Computed values

reactant complex (RC) for the ligand-exchange reaction Rh(CH₂CHCH₂)(CO)₂ + AlH₃ → RhH(CO)₂ + AlH₂(CH₂CHCH₂) in the gas phase, singlet / ωB97M-V//ωB97X-D3(BJ) (remark: not checked against measurements) / relative enthalpy at 298 K (vs. separated reactants): -67.0 kJ/mol
Ti on Mo's site beside an adatom of H in free-standing monolayer 2H-MoSe2 / HSE06 hybrid DFT (remark: the same atoms are lower as another defect; such sites, shapes and spins missed their lab check) / net magnetic moment from spin at q = +1: 2 μ_B / distance from Ti to the nearest Se atom, charge state q = +1: 2.50 Å / Bader charge on Ti (q = +1): 1.59 e / distance from H to the nearest Se atom, charge state q = +1: 1.48 Å / H height above the top atomic layer in charge state +1: 1.30 Å / Bader charge on H (q = +1): -0.01 e